Computed values

r2SCAN+rVV10 run on 2H-WTe2 in P63/mmc finished: shear modulus = 32 GPa, Young modulus = 77 GPa [expt.: WTe2 (Pmn21): Young's modulus 149.1 GPa (monolayer)]